First-principles data

CaBe2Ge2-type BaPt2As2(112) was studied in r2SCAN, where its workfunction equals 3.63 eV.
Within r2SCAN, Hg3S2F2 (I213) is found to have a magnetic moment of 0.00 μB per atom.
YOF(0001) (R-3m) was studied in band alignment in G0W0 (on r2SCAN's bands), where its E_vac − E_VBM at the G0W0 level equals 8.38 eV and its one-shot GW electron affinity at the most stable facet equals 0.99 eV.
Within r2SCAN, Dy5Pd2Cd (I4/mcm) is found to have a mass density of 9.29 g/cm³, a formation energy with respect to competing phases of 37 meV atom⁻¹ and a Fermi-level density of states of 0.94 per eV per atom.
Within r2SCAN+rVV10, the (100) surface of rock-salt InN (Fm-3m) is found to have a surface energy γ of 1.24 J/m².
Within r2SCAN, MgPt2In (Fm-3m) is found to have a magnetic moment of 0.00 μB per atom.
Within r2SCAN, ErClF2 (P42/mnm) is found to have an enthalpy of formation of -3.83 eV/atom.
Within RPBE, CoNiP(210) (Pnma) (remark: relaxed again to a volume 9% larger than its try's) is found to have a ΔE_N (RPBE) of -0.08 eV, a ΔE_O (RPBE) of 0.28 eV and a nitrogen adsorption energy minus oxygen adsorption energy calculated with the RPBE functional of -0.35 eV.
Within r2SCAN+rVV10, LaPtGe(110) (I41md) is found to have a workfunction of 3.62 eV.
Within PET-MAD, on structures that it relaxed and DFT didn't, ErCoGa2(010) (Cmcm) (remark: on (010), nearest to Er and Ga) is found to have a MLIP energy of adjacent coadsorbed CH4 fragments (MLIP-relaxed structures) of -0.03 eV.
strained GaAs:Mg with N_Mg = 2.3×10¹³ cm⁻³ and ε = +0.6% was studied in VASP (PBEsol), where its BE equals 16.3 meV, its root-mean-square radius equals 5.62 nm and its carrier freeze-out point equals 26.6 K.
Within our DFT code (r2SCAN), GaN:Mg,Ge ([Mg] = 10^17.2 cm⁻³, [Ge] = 10^16.75 cm⁻³) grown at 700 °C with anion share 1 is found to have a Fermi level at 300 K of 0.230 eV and an acceptor depth of 0.218 eV.
ordered GeTe0.5S1.5 (C2) was studied in r2SCAN+rVV10, where its enthalpy of formation equals -0.28 eV/atom.
Within an estimate of Eu²⁺'s light (r2SCAN+U ΔSCF and a learned potential's force constants, scaled to measurement), CsBa2Br5 (P21/c) is found to have a Eu²⁺ 5d-4f PL energy (est.) of 2.94 eV.
VOs (B2) with Os richness of 1 was studied in PBE surface energies in the Wulff construction, where its area fraction of {100} facets equals 12.7 %.
Mg2ScSbO6 (R3) was studied in r2SCAN, where its enthalpy of formation equals -2.73 eV/atom.
Lu3Zr4Pd8 (I4/mmm) was studied in r2SCAN, where its mean atomic volume equals 19.0 Å³ per atom.
Hf2SnSb3 (P-4m2) was studied in r2SCAN+rVV10, where its mean atomic volume equals 23.5 Å³ per atom.
Within PBEsol, Ce center in the {Ca7Lu5}[Mg3Sc3Al2](Si10Al2)O48 lattice is found to have a host lattice parameter of 12.012 Å.
Within r2SCAN+rVV10, rhombohedral BaTiO3 (R3m) is found to have an ε_static (point-charge screening) of 46.6.
HfO2: polar orthorhombic HfO2 with 3 Si and 1 H added, and 3 Hf removed, in charge state −1, structure 34cf14 was studied in our DFT code (PBEsol), where its energy difference ΔE with respect to the starting configuration equals -1.73 eV.
Be2PoTe (I-42d) was studied in HSE06, where its calculated band gap equals 2.35 eV.
PaAl4 (Imma) was studied in r2SCAN, where its mass density equals 5.96 g/cm³, its formation energy with respect to competing phases equals -1 meV atom⁻¹, its cohesive energy (E_coh) equals 4.37 eV/atom and its Fermi-level density of states equals 0.93 per eV per atom.
AlN: AlN with 1 B, 1 Sc and 1 H added, and 2 Al removed, in charge state −1, structure 09539b was studied in our DFT code (PBEsol), where its energy difference ΔE with respect to the starting configuration equals -2.12 eV.
Within VASP (PBEsol, Makov-Payne), fourfold-coordinated vacancy adjacent to Sn and Ga in Y2O3 at Δμ(O) = −3 eV is found to have an adiabatic detrapping energy of the first captured electron of 2.53 eV and an optical depth of the first trapped electron of 3.84 eV.
Within r2SCAN+rVV10, Rb3LuI6 (P21/c) is found to have a mass density of 4.38 g/cm³, a formation energy with respect to competing phases of 20 meV atom⁻¹ and a cohesive energy (E_coh) of 3.23 eV/atom.
Ru4Ga2Al2Si (I4/mmm) was studied in r2SCAN, where its calculated band gap equals 0.00 eV.
Within r2SCAN, Os3IrB4 (P-6m2) is found to have a mass density of 16.10 g/cm³, a cohesive energy (E_coh) of 7.28 eV/atom and a Fermi-level density of states of 0.237 per eV per atom.
BaLa2Cu6 (P6/mmm) was studied in r2SCAN, where its mass density equals 6.70 g/cm³, its formation energy with respect to competing phases equals 26 meV atom⁻¹, its cohesive energy (E_coh) equals 3.82 eV/atom and its Fermi-level density of states equals 0.58 per eV per atom.
Within r2SCAN, chalcopyrite BeSiAs2 is found to have an enthalpy of formation of -0.30 eV/atom.
Within our DFT code (r2SCAN), beryllium-doped GaSb with a dopant concentration of 10^20.23 cm⁻³, grown at 700 °C and anion share 0.82 is found to have a base-10 logarithm of the hole concentration per cm³ of 20.23, an acceptor depth of 0.00997 eV, a base-10 logarithm of the compensating charge per cubic centimeter of 15.72 and a supersaturation Δμ of -0.261 eV.
BaPd2Ge2(001) (I4/mmm) was studied in r2SCAN, where its workfunction equals 1.35 eV.